Computed values

DFT-PBEsol run on intermetallic RhNi₄ (101) surface (I4/m), 9.0 Å film finished: D(E) averaged from about 0.2 eV below to about 0.2 eV above EF = 1.592 states/eV per atom, spin polarization near the Fermi level = -58.95 %, highest spin magnetic moment among all atomic sites = 0.829 μB
r2SCAN+D3(BJ)-ATM+SOC run on intermetallic CaLa₂Zn (P4mm), neutral missing La atom (13-fold site), 32-atom cell finished: D(E) averaged from about 0.4 eV below to about 0.4 eV above EF = 1.092 states/eV per atom
DFT-PBEsol run on intermetallic Mo₂IrCo (P4/mmm), Ni-on-Co substitution, 1 in 8 finished: substitution energy E_sub = -0.03 eV
DFT-r2SCAN run on Hf₅ZrC₆ (hafnium zirconium carbide) (P3̄m1), neutral H interstitial, 36-atom cell, from the pure elements finished: formation energy E_f = 0.70 eV
DFT-HSE06 run on Ta2WB2, (100) film, about 12 Å thick (on the ordered crystal's own axes), with Ti for the outermost Ta finished: computed band gap = 0.00 eV
DFT (LDA) run on BaMgO₂ (barium magnesium oxide) (Pnma), (010) facet, 8.7 Å film finished: computed band gap = 2.33 eV
BEEF-vdW run on CdCoOS, (100) film, about 11 Å thick (on the ordered crystal's own axes), with Ca for the outermost Cd (remark: doubtful: the cells may differ in a second way, such as a distortion that only some of them made, so their differences needn't come from the stated change) finished: net magnetic moment μ = 0.58 μB/atom
DFT-PBEsol run on intermetallic Hf₂RuPdBi₂ (010) surface (I4̄2d), 9.0 Å film finished: avg. NN distance rNN = 2.657 angstrom, height difference between the highest and lowest nuclei in the film = 7.366 angstrom, shortest interatomic contact = 2.517 angstrom
HSEsol run on intermetallic Li₃CeBi₂ (101̄0) surface (P3̄m1), 12.1 Å film (remark: doubtful: it includes the strain energy of another functional's geometry) finished: surface energy = 0.94 J/m2
optB88-vdW run on Hf₂MoSi₂ (hafnium molybdenum silicide) (P4/mbm), (100) facet, 13.2 Å film (remark: doubtful: it includes the strain energy of another functional's geometry) finished: surface energy = 2.59 J/m2
DFT-PBEsol run on intermetallic Mn₃Fe₄ (I4mm) (remark: doubtful) finished: transverse elastic wave velocity in the polycrystal = 4.003 km s⁻¹, elastic-constant Debye temperature TD = 604.7 K
r2SCAN+rVV10 run on ScSe₂ (scandium selenide) (C2/m), (001) facet, 15.7 Å film finished: valence band maximum below the vacuum level = 5.34 eV
DFT-r2SCAN run on CdAl4P4Se (R3m), neutral Al vacancy (site 4 of 4), 40-atom cell finished: M_tot per cell = 1 μB, highest spin magnetic moment among all atomic sites = 0.168 μB
r2SCAN+SOC run on Y2ScZn (P4mm), (110) surface, 7.3 Å film finished: D(E) averaged from about 0.2 eV below to about 0.2 eV above EF = 1.633 states/eV per atom
DFT-PBEsol run on intermetallic Ta₂Pt₉In (P4/mmm), Mo-on-Ta substitution, 1 in 4 finished: D(E) averaged from about 0.4 eV below to about 0.4 eV above EF = 0.607 states/eV per atom, spin polarization near the Fermi level = 12.17 %, M_tot per cell = 2.034 μB, highest spin magnetic moment among all atomic sites = 1.145 μB
DFT-HSE06 run on K₂CuNbSe₄ (potassium copper niobium selenide) (Fddd), (010) facet, 16.7 Å film finished: conduction band minimum below the vacuum level = 3.27 eV